* Al5P4Sb [I-4, No. 82]: PET-OMat-S (machine-learned potential) E_f -0.5 eV atom⁻¹
* Nb3Ti2Ge3 [P63/mcm, No. 193]: PBEsol E_f -0.6 eV atom⁻¹
* calcium fluoride (CaF2) [Pnma, No. 62]: PBE+D3(BJ) (remark: doubtful: it includes the strain energy of another functional's geometry) E_f -4.0 eV atom⁻¹; vs expt.: CaF2 (fluorite, Fm-3m): formation enthalpy = -1228 kJ/mol (298.15 K)
* SrZrZn6Ge3 [P-6, No. 174]: BLYP E_f -0.3 eV atom⁻¹
* AlB5As6 [P-6m2, No. 187]: PBE+D3(BJ) E_f 0.7 eV atom⁻¹
* Mg5Se2Te3 [R-3m]: PET-MAD-S 1.6 (machine-learned potential) E_f -1.2 eV atom⁻¹
* SnGe3O7 [C2, No. 5]: r2SCAN E_f -1.6 eV atom⁻¹
* ZnGeN2 [P-6m2]: PBEsol+D3(BJ) (remark: doubtful: it includes the strain energy of another functional's geometry) E_f 0.6 eV atom⁻¹
* bismuth scandate (BiScO3) [R3c, No. 161]: SCAN (remark: doubtful: it includes the strain energy of another functional's geometry) E_f -2.5 eV atom⁻¹
* Li2BrCl [Imma, No. 74]: PBEsol+D3 (remark: doubtful: it includes the strain energy of another functional's geometry) E_f -1.9 eV atom⁻¹
* CsHgMoS4 [F-43m, No. 216]: PBE (remark: doubtful: it includes the strain energy of another functional's geometry) E_f -0.4 eV atom⁻¹
* B11 ZrAg [P4/nmm]: optB88-vdW (remark: doubtful: it includes the strain energy of another functional's geometry) E_f -0.1 eV atom⁻¹